First-principles data

NEVPT2 run on dimagnesium diborate (Mg2B2O5) (space group P-1, no. 2) finished: Ni²⁺ ³A_2 → ³T_2 transition energy = 1.017 eV, ³T1(F) crystal-field transition energy of divalent nickel = 1.73 eV, Ni²⁺ ³A_2 → ³T_1(P) transition energy = 3.34 eV
NEVPT2 run on anhydrous magnesium perchlorate (Mg(ClO4)2) (space group P21/c, no. 14), ion: Ni2+, site: Mg finished: Ni²⁺ ³A_2 → ³T_2 transition energy = 0.77 eV, ³T1(F) crystal-field transition energy of divalent nickel = 1.34 eV, Ni²⁺ ³A_2 → ³T_1(P) transition energy = 3.04 eV
NEVPT2 run on farringtonite magnesium orthophosphate (space group P21/c, no. 14), ion: Ni2+, site: Mg finished: Ni²⁺ ³A_2 → ³T_2 transition energy = 0.88 eV, ³T1(F) crystal-field transition energy of divalent nickel = 1.53 eV, Ni²⁺ ³A_2 → ³T_1(P) transition energy = 3.18 eV
NEVPT2 run on Mg7Al22O40 (space group Cm, no. 8) finished: Ni²⁺ ³A_2 → ³T_2 transition energy = 1.341 eV, ³T1(F) crystal-field transition energy of divalent nickel = 2.25 eV, Ni²⁺ ³A_2 → ³T_1(P) transition energy = 3.79 eV
NEVPT2 run on rock salt zinc monoxide (space group Fm-3m, no. 225) finished: Ni²⁺ ³A_2 → ³T_2 transition energy = 1.086 eV, ³T1(F) crystal-field transition energy of divalent nickel = 1.85 eV, Ni²⁺ ³A_2 → ³T_1(P) transition energy = 3.41 eV
NEVPT2 run on thortveitite-type dimagnesium diphosphate finished: Ni²⁺ ³A_2 → ³T_2 transition energy = 0.806 eV, ³T1(F) crystal-field transition energy of divalent nickel = 1.41 eV, Ni²⁺ ³A_2 → ³T_1(P) transition energy = 3.08 eV
NEVPT2 run on forsterite (Mg2SiO4) (space group Pnma) finished: Ni²⁺ ³A_2 → ³T_2 transition energy = 1.103 eV, ³T1(F) crystal-field transition energy of divalent nickel = 1.87 eV, Ni²⁺ ³A_2 → ³T_1(P) transition energy = 3.44 eV
NEVPT2 run on ordered Mg0.5Hg0.5O (space group R-3m, no. 166) finished: Ni²⁺ ³A_2 → ³T_2 transition energy = 1.078 eV, ³T1(F) crystal-field transition energy of divalent nickel = 1.82 eV, Ni²⁺ ³A_2 → ³T_1(P) transition energy = 3.41 eV